Q: What does DFT-HSE06 give for orthorhombic Sc₄As₃Te (#65)?
A: The bulk modulus B0 is 88 GPa.